{"compound": "aluminum arsenide", "system": "vacancy-H pair (V_As–Hᵢ), charge 0, C2v symmetry, atom: the defect's H, with 2 Al as neighbours", "method": "DFT (r2SCAN)", "remark": "the cell may be too small; may depend on the cell's size and k-points", "on-site force constant (stiffest axis, with all other atoms held) [eV/Å²]": 4.42, "on-site force constant (middle axis, with all other atoms held) [eV/Å²]": 1.83, "on-site force constant (softest axis, with all other atoms held) [eV/Å²]": 1.70, "harmonic zero-point energy with H less that with D [meV]": 45}
{"compound": "wurtzite AlN", "space_group": "P63mc", "system": "Re on Al's site, net spin 1 μB at charge +1 and 0 μB at charge 0", "method": "hybrid DFT (HSE06)", "transition level above valence band (+1/0) [eV]": 3.21, "transition level below conduction band (+1/0) [eV]": 2.38}
{"compound": "bare hexagonal La2O3(0001)", "system": "ordered monolayer of the carboxylic acid C19H38O2 (R-COOH → RCOO* + H*, R = octadecyl, H* on a surface anion), 4.99 molecules per nm², 2 per cell", "method": "r2SCAN+rVV10 on rev-vdW-DF2 geometries", "remark": "this kind of calculation missed its lab check; such changes were mostly too negative; includes a rearrangement of the surface", "change in work function on coating (the step in the vacuum level, with no band bending) [eV]": -0.30}
{"compound": "gallium(III) phosphide", "system": "Ta-on-Ga substitution (Ta_Ga), global-minimum configuration found for each charge state", "method": "DFT (r2SCAN)", "remark": "the spin is unsure; not checked against measurements", "lowest principal value of the elastic dipole (positive if it expands the crystal) (charge -1, Fermi level at the valence band top) [eV]": 2.2, "middle principal value of the elastic dipole (positive if it expands the crystal) (charge -1, Fermi level at the valence band top) [eV]": 2.2, "highest principal value of the elastic dipole (positive if it expands the crystal) (charge -1, Fermi level at the valence band top) [eV]": 5.0}
{"compound": "tungsten", "space_group": "No. 223", "system": "A15 crystal, shear plane (001), shear direction [010], cell otherwise free to relax", "method": "DFT (r2SCAN)", "true shear stress (at 21% shear strain) [GPa]": 21.2, "true shear stress (at 24.5% shear strain) [GPa]": 23.2, "true shear stress (at 28% shear strain) [GPa]": 23.8, "true shear stress (at 31.5% shear strain) [GPa]": 23.6, "true shear stress (at 35% shear strain) [GPa]": 23.5, "true shear stress (at 38.5% shear strain) [GPa]": 23.2}
{"compound": "NH₂ on Ge(111) terminated by one H atom per surface Ge atom", "system": "adsorbed without dissociation, 0.80/nm²", "method": "rev-vdW-DF2//r2SCAN+rVV10", "remark": "not checked against measurements; at best metastable, as a reacted form is lower in r2SCAN+rVV10; a bond of the surface opens", "adsorption energy (negative if bound) [eV]": -1.01}
{"compound": "the reaction H2O* → OH* + H* on Ru(10-15) precovered with 1.2 chd per nm²", "system": "1.69 nm² cell, chd: 1,3-cyclohexadiene", "method": "harmonic transition-state theory on optB88-vdW//rev-vdW-DF2", "remark": "the same calculation in rev-vdW-DF2 missed its lab check on clean surfaces' barriers", "log10 of the forward rate constant in s⁻¹ (200 °C)": 7.9, "log10 of the forward rate constant in s⁻¹ (300 °C)": 8.7, "log10 of the forward rate constant in s⁻¹ (400 °C)": 9.3, "log10 of the backward rate constant in s⁻¹ (300 °C, per site at unit coverages)": 1.3}
{"compound": "MoSi2", "space_group": "I4/mmm", "system": "dissolved Cr, rich limits set by the pure elements or spontaneous vacancies, ignoring other compounds", "method": "RPBE on r2SCAN geometries", "remark": "the same calculation in r2SCAN missed its lab check; may not be converged with the cell's size; this route is in doubt", "equilibrium activation energy of diffusion by Mo vacancies, from its most stable site (Mo-rich) [eV]": 9.40, "equilibrium activation energy of diffusion by Mo vacancies, from its most stable site (Si-rich) [eV]": 8.02}
{"compound": "amorphous indium gallium zinc oxide with an atomic ratio of In:Ga:Zn = 3:1:2", "system": "O atom (bonded to 2 In, 1 Ga and 1 Zn; 3.43 Å from the defect) at an O vacancy holding two H (charge +2; as one H on metal and a hydroxyl; the missing O was bonded to 4 In; nearest metals In at 2.1 Å, In at 2.3 Å, In at 2.3 Å, In at 2.6 Å and Ga at 3.5 Å)", "method": "DFT (r2SCAN)", "remark": "such values missed their lab check; a learned potential made the glass", "quadrupole coupling C_Q of ¹⁷O [MHz]": 2.36, "field-gradient asymmetry η": 0.49}
{"compound": "4H-silicon carbide", "system": "La-on-C substitution (La_C), 4H polytype, hexagonal C site, charge state +3, La relaxed off-center", "method": "DFT-PBEsol", "remark": "from a small supercell, whose images affect the defect strongly", "distance from La to Si (the 4th nearest Si among the neighbors of La and of its starting site) [Å]": 2.82, "stretching force constant between La and Si (the 4th nearest Si among the neighbors of La and of its starting site) [eV/Å²]": 6.9}
{"compound": "Mg-Sn co-doped wurtzite GaN with 12.5% Mg and 12.5% Sn on the cation sites", "system": "unstressed, disorder represented by a single Ga₃₆Mg₆Sn₆N₄₈ quasirandom cell", "method": "hybrid DFT (HSE06)", "remark": "not checked against measurements", "lattice constant a [Å]": 3.247, "lattice constant c [Å]": 5.245}
{"compound": "magnesia", "system": "Li-vacancy pair (Li_Mg–V_Mg), charge 0, spin 1/2, about C2v symmetry, nucleus: O with 5 Mg at 2.00 to 2.06 Å, 3.07 Å from the atom with the most spin, mean of 2 alike", "method": "PBEsol on HSE06 geometries", "isotropic ¹⁷O hyperfine coupling a [MHz]": -3.95, "axial ¹⁷O hyperfine coupling b (A∥ = a + 2b) [MHz]": -6.16, "quadrupole coupling eQVzz/h of ¹⁷O [MHz]": 0.64, "net spin on the atom (in its Voronoi cell) [electrons]": 0.038}
{"compound": "[Ag(NO₃)₂(H₂O)₂]⁻(aq)", "system": "roughly seesaw, singlet, ligand bound by 2 O; ligand, in any protonation state: nitrate", "method": "ωB97M-V/SMD//B3LYP-D4 with 12 explicit outer waters", "total intrinsic atomic orbital charge on the outer waters [e]": -0.20}
{"compound": "pristine (110) facet of Ta", "system": "ordered monolayer of the carboxylic acid C8H8O2 (R-COOH → RCOO* + ½ H2, R = benzyl), coverage 4.35 molecules nm⁻², 2 per surface cell", "method": "rev-vdW-DF2", "remark": "this kind of calculation missed its lab check; such changes were mostly too negative; a carboxylate has bent over, and binds through its carbon too", "change in work function on coating [eV]": -1.40}
{"compound": "CdTe (F-43m) at a substitutional N doping level of 2.3×10²⁰ cm⁻³ (Te-site dopant fraction x = 1.56%)", "system": "non-SOC calculation, ordered array of charge-neutral dopants, undoped r2SCAN+rVV10 cell parameters", "method": "DFT (r2SCAN)", "remark": "not checked against measurements", "band velocity relative to the undoped band's (corrected for the array's band folding, at the Fermi surface)": 0.96, "spectral weight kept by the unfolded band (at the Fermi surface) [%]": 97, "share of the band on N (at the Fermi surface) [%]": 1.2, "share of the band on the replaced atom before doping (at the Fermi surface) [%]": 1.3}
{"compound": "gas-phase ligand exchange CoCp2 + Al(CH3)3 → Co(CH3)Cp + Al(CH3)2Cp", "method": "ωB97X-D3(BJ)", "Co-C distance (reacting bond in the first reactant) [Å]": 2.08, "Co-C Mayer bond order (reacting bond in the first reactant)": 2.18, "Hirshfeld charge on the Co in the first reactant [e]": 0.12, "Al-C distance (reacting bond in the second reactant) [Å]": 1.96, "Al-C Mayer bond order (reacting bond in the second reactant)": 1.05, "Hirshfeld charge on the Al in the second reactant [e]": 0.59}
{"compound": "Au", "space_group": "Fm-3m", "system": "free-standing 1.19 nm thick (111) film, 5 atomic layers, with 6.8 H atoms/nm² adsorbed in an ordered layer on the top face, 300 K, current along [1-21]", "method": "RPBE on rescaled r2SCAN geometries", "remark": "not checked against measurements", "ballistic conductance per width [G₀/nm]": 9.96, "ballistic conductance per cross-sectional area [×10¹⁵ S/m²]": 0.637, "ratio to the bulk's ballistic conductance per area": 0.761, "ratio to the bulk's conductivity (at the same constant relaxation time)": 0.580, "ratio to the clean film's ballistic conductance (along the same crystal direction)": 0.760}
{"compound": "OH-terminated anatase TiO₂(001) (4.7 terminal OH nm⁻²)", "system": "C atom (bonded to 3 H and N; 5.4 Å above the adsorbate-free surface's top heavy atom; one of 4 alike) of intact adsorbed HfCp(NMe2)3, coverage 0.78 × 10¹⁴ cm⁻²", "method": "PBEsol ΔSCF on r2SCAN+rVV10 geometries", "remark": "not checked against measurements; the real surface's full reconstruction is left out; at best metastable, as a reacted form is lower", "core-level C 1s binding-energy shift (relative to C bonded to 3 H and N in gaseous HfCp(NMe2)3) [eV]": 0.45}
{"compound": "8-formula-unit BaTiO₃ perovskite supercell with 1 C substituted for Ti", "system": "T = 0 K, single domain, constant-strain conditions, stress-free R3m geometry, pseudo-cubic c ≥ b ≥ a", "method": "DFT-PBEsol", "remark": "the same calculation in r2SCAN+rVV10 missed its lab check; functionals give different forms of the perovskite cell; the cell is polar, so this may be a frozen ferroelectric's response", "permittivity between fields of ±1 MV/cm (along c)": 54.6, "polarization induced by 1 MV/cm (along c, in the stiffer sense) [μC/cm²]": 3.52, "energy density stored at 1 MV/cm (along c, in the stiffer sense) [J/cm³]": 1.68, "polarization induced by 1 MV/cm (along c, in the softer sense) [μC/cm²]": 5.97, "energy density stored at 1 MV/cm (along c, in the softer sense) [J/cm³]": 3.45}
{"compound": "Si(110) covered with hydrogen except at the reacting site", "system": "band of the Ge-H stretch of GeH bonded to Ge and two Si (one mode per cell) at the reacting site after the step BH3(g) → BH2* + H* (at two bonded surface atoms (bare Ge and bare Ge)), 1.3 nm² supercell", "method": "r2SCAN+rVV10", "remark": "not checked against measurements; the product may have lower forms", "infrared intensity (per cell, field normal to the surface) [km/mol]": 10}
{"compound": "amorphous InGaZnO4 of low density (4.75 g/cm³)", "system": "Zn atom (neighbours O at 1.87, 1.95, 2.17 and 2.27 Å; nearest metal Ga at 3.14 Å; 3.82 Å from the defect) at an O vacancy (charge +2; the missing O was bonded to 3 In and 1 Ga; nearest metals In at 2.0 Å, In at 2.2 Å, Ga at 2.4 Å, In at 2.8 Å and Zn at 3.6 Å)", "method": "DFT (r2SCAN)", "remark": "such values missed their lab check; a learned potential made the glass; includes a lasting rearrangement of the glass; the sign means little, as η is near 1", "quadrupole coupling C_Q of ⁶⁷Zn [MHz]": 45.1, "field-gradient asymmetry η": 0.85}
{"compound": "rutile GeO2", "space_group": "P42/mnm", "system": "F on O's site next to N on O's site, charge +1, spin 1/2, about C2v symmetry, nucleus: O with 3 Ge at 1.89 to 1.90 Å, 2.65 Å from the atom with the most spin, mean of 4 alike", "method": "PBEsol on HSE06 geometries", "isotropic ¹⁷O hyperfine coupling a [MHz]": -4.79, "axial ¹⁷O hyperfine coupling b (A∥ = a + 2b) [MHz]": -5.32, "quadrupole coupling eQVzz/h of ¹⁷O [MHz]": 7.53, "net spin on the atom (in its Voronoi cell) [electrons]": 0.030}
{"compound": "interstitial oxygen close to the interface of SiO₂ with the (11-20) face of 4H-SiC", "system": "in a-SiO₂, 3.5 Å from interface 1, nearest neighbours 1 O + 1 Si (q = +1) and 2 Si (q = -2)", "method": "hybrid DFT (HSE06)", "remark": "one site in one model; the defect moves or rebonds away from this site; not converged with the cell's size; its depth differs with its charge; this method missed its lab check", "effective correlation energy U (charge -1) [eV]": -1.17}
{"compound": "aqueous etching reaction in which HF acts with H₃PO₄ to split the Si–N bond of Si(NH₂)(OH)₂-NHSiH₃ (a model cluster for Si3N4)", "system": "associative reaction path, 1 M etchant as a preformed complex, 3 added explicit waters", "method": "PBE0-D3(BJ)/SMD//B3LYP-D4", "remark": "this method missed its lab check; the change with temperature is unreliable; probably overstates the barrier, as another protonated group would leave first; ωB97M-V's Si-N barriers are far below those from measured etch rates", "log10 of the Eyring rate per bond in s⁻¹ (80 °C, 1 mol/L of preassociated etchant)": 5.0, "log10 of the Eyring rate per bond in s⁻¹ (160 °C, 1 mol/L of preassociated etchant)": 6.7}
{"compound": "reaction of adsorbed H₂ with adsorbed I to give adsorbed HI and adsorbed H on the Si-terminated (110) surface of Mo₅Si₃", "method": "optB88-vdW//rev-vdW-DF2", "remark": "the same calculation in rev-vdW-DF2 missed its lab check", "activation barrier from the separately adsorbed reactants [eV]": 1.47}
{"compound": "amorphous indium-gallium oxide (3:1 In:Ga)", "system": "Ga atom (neighbours O at 1.81, 1.87 and 1.87 Å; H at 1.56 Å; nearest metal Ga at 3.04 Å; 1.56 Å from the defect) at an O vacancy holding one H (charge -1; as H on metal; the missing O was bonded to 2 In and 2 Ga; nearest metals Ga at 1.8 Å, In at 2.3 Å, In at 2.6 Å, Ga at 3.4 Å and Ga at 3.5 Å)", "method": "LAK ΔSCF on r2SCAN geometries", "remark": "not checked against measurements; a learned potential made the glass; the structure isn't a minimum in HSE06; it may ionize in a larger cell; metals trap two of the electrons, and in HSE06 such forms are almost never as stable as charge +1; includes a lasting rearrangement of the glass; without the cell's charged background, about 0.2 eV higher per unit of positive charge", "core-level Ga 2p binding-energy shift (relative to its element's mean in the defect-free film) [eV]": -0.17}
{"compound": "(010)-oriented β-Ga₂O₃ with a hydroxylated surface, 5.8 terminal and 5.8 bridge-bonded OH per nm²", "system": "reaction O-H* + ZnCl2 → O-ZnCl* + HCl (first ligand exchange), surface cell area 1.37 nm²", "method": "r2SCAN+rVV10", "remark": "this method missed its lab check on barriers; a higher saddle may lie on the way; a lower path may exist; the saddle covers only a later part of the step; the saddle covers only part of the step", "reverse barrier (from the adsorbed products) [eV]": 0.59}
{"compound": "Si_Ti in an amorphous HfO₂/amorphous SiO₂ stack between TiN(001) electrodes with 1.7 excess O per nm²", "system": "in the electrode's outer plane at interface 1 (with the amorphous HfO2), at a site bonded to 5 N + 1 O, 8.6×10¹³ per cm²", "method": "hybrid DFT (HSE06)", "remark": "one site in one model; a hybrid's energy for a metal is a doubtful reference; not checked against measurements", "formation energy at the electrode's Fermi level (against Si and hcp Ti) [eV]": 3.52}
{"compound": "water-induced Si–Ge bond scission in aqueous SiH₂(GeH₃)-GeH₃ (a molecular model of SiGe)", "system": "microsolvated by 2 additional waters, in pure water, direct adduct-free channel", "method": "ωB97M-V/C-PCM//B3LYP-D4", "remark": "this method missed its lab check; the change with temperature is unreliable; rough, as its top isn't a saddle; ωB97M-V's barriers for Ge and SiGe are far above those from measured etch rates", "log10 of the Eyring rate per bond in s⁻¹ (80 °C, in pure water)": -10.0, "log10 of the Eyring rate per bond in s⁻¹ (160 °C, in pure water)": -7.2}
{"compound": "the gas-phase protolysis Sc(Me-amd)Cp2 + HCOOH → Sc(Me-amd)(HCOO)Cp + CpH", "system": "Me-amd: N,N'-dimethylacetamidinate", "method": "transition-state theory with Eckart tunneling on r2SCAN-D4//ωB97X-D3(BJ)", "remark": "the same calculation in ωB97M-V missed its lab check on rates", "log10 of the rate constant in cm³ molecule⁻¹ s⁻¹ (100 °C, high-pressure limit)": -15.5, "log10 of the rate constant in cm³ molecule⁻¹ s⁻¹ (200 °C, high-pressure limit)": -15.4, "log10 of the rate constant in cm³ molecule⁻¹ s⁻¹ (300 °C, high-pressure limit)": -15.3, "log10 of the rate constant in cm³ molecule⁻¹ s⁻¹ (400 °C, high-pressure limit)": -15.1}
{"compound": "pristine (111) facet of bixbyite-phase In₂O₃", "system": "etch step SOCl2(g) → Cl (on 2 In) + SOCl (on 1 In and 1 O), with the surface's In-O parted (SOCl2 breaking its S-Cl bond), 1.78 nm² supercell", "method": "r2SCAN+rVV10", "change in the cell's outward dipole (with the products adsorbed, from the surface before the step) [e Å]": -0.25}
{"compound": "zinc-blende GaAs", "space_group": "F-43m", "system": "Ga on As's site next to N on As's site, charge -1, spin 1/2, about C1 symmetry, nucleus: Ga with 4 Ga at 2.38 to 2.50 Å, part of the defect and with the most spin", "method": "PBEsol on HSE06 geometries", "remark": "the isotropic part lacks core polarization", "isotropic ⁶⁹Ga hyperfine coupling a [MHz]": -7.44, "axial ⁶⁹Ga hyperfine coupling b (A∥ = a + 2b) [MHz]": 62.8}